Simulation summary

W2Nb3C5 (space group P-6m2) by WC (remark: doubtful: it includes the strain energy of another functional's geometry) → E_f -0.24 eV atom⁻¹
In2Cu4TiHf (space group P4/mmm, tetragonal) by PBEsol → E_f -0.17 eV atom⁻¹
Zn3CdMgO5 (space group Imm2, orthorhombic) by rSCAN (remark: doubtful: it includes the strain energy of another functional's geometry) → E_f -1.81 eV atom⁻¹
GaCoGe (space group F-43m, cubic) by PBEsol → E_f -0.22 eV atom⁻¹
Al2TaHf3C2 (space group P3m1, trigonal) by SOGGA → E_f -0.70 eV atom⁻¹
Sn2CaO5 (space group C2/c, monoclinic) by r2SCAN → E_f -2.13 eV atom⁻¹
ZnMg2STe2 (space group Imm2, orthorhombic) by mBEEF → E_f -0.96 eV atom⁻¹
RuNi2Mo (space group P4/mmm, tetragonal) by BEEF-vdW → E_f 0.11 eV atom⁻¹
IrLaP (space group P6_3/mmc, hexagonal) by TM → E_f -1.12 eV atom⁻¹
AlLaGe (space group I4_1md, tetragonal) by PBEsol → E_f -0.74 eV atom⁻¹
Pt6Te3Se (space group R3, rhombohedral) by PBEsol → E_f -0.19 eV atom⁻¹
In5CuS4Se4 (space group P-42m, tetragonal) by MS2 (remark: doubtful: it includes the strain energy of another functional's geometry) → E_f -0.54 eV atom⁻¹
CuSn (space group P6/mmm, hexagonal) by LDA → E_f 0.11 eV atom⁻¹
half-Heusler SnIrTa by r2SCAN → E_f -0.63 eV atom⁻¹
AlScPAs (space group P3m1, trigonal) by LDA → E_f -0.64 eV atom⁻¹
Ba4SbI5 (space group C2/m, monoclinic) by r2SCAN → E_f -2.03 eV atom⁻¹
LiTiRhSi (space group F-43m) by PET-OMAD-S+D3(BJ) (machine-learned potential) → E_f -0.87 eV atom⁻¹
Hg2CdTe3 (space group I-4m2, tetragonal) by r2SCAN → E_f -0.32 eV atom⁻¹
TiNiC (space group P-62m) by PBEsol → E_f -0.48 eV atom⁻¹
Pd2ScAl2 (space group C2/m, monoclinic) by PET-MAD-S 1.6 (machine-learned potential) → E_f -0.80 eV atom⁻¹
RuW3CN3 (space group Amm2) by PBEsol → E_f -0.13 eV atom⁻¹
AgCuSc2S4 (space group I-42m) by PBEsol → E_f -1.15 eV atom⁻¹
Hf4Si2CN (space group P-3m1, trigonal) by r2SCAN-L → E_f -0.98 eV atom⁻¹
LaSO (space group Cmce, orthorhombic) by LDA (remark: doubtful: it includes the strain energy of another functional's geometry) → E_f -2.88 eV atom⁻¹